{"compound": "Se4 Sn1 Sr3", "space_group": "Pmm2, No. 25", "method": "hybrid DFT (HSE06)", "calculated bandgap energy [eV]": 2.17}
{"compound": "scheelite-type LiScF4", "method": "GW (G0W0 from r²SCAN)", "calculated bandgap energy [eV]": 11.24}
{"compound": "Ca1 Rh2 Si2", "space_group": "I4/mmm, No. 139", "method": "r²SCAN+rVV10", "calculated bandgap energy [eV]": 0.00}
{"compound": "Ge1 Rh1 Sr1", "space_group": "Pnma, No. 62", "method": "DFT (r2SCAN)", "calculated bandgap energy [eV]": 0.00}